When an O atom (bonded to 2 Ga and 1 Zn; 3.09 Å from the defect) at interstitial H (charge -1; as a hydroxyl; nearest metals Ga at 2.4 Å, Zn at 2.5 Å, Zn at 2.5 Å, Zn at 2.9 Å and Ga at 3.1 Å) in amorphous InGaZnO4 of low density (5.53 g/cm³) is calculated with r²SCAN (remark: such values missed their lab check; a learned potential made the glass; it may ionize in a larger cell; metals trap two of the electrons, and in HSE06 such forms are almost never as stable as charge +1; includes a lasting rearrangement of the glass), the ¹⁷O quadrupolar coupling constant C_Q is 4.29 MHz and the η (EFG) is 0.74.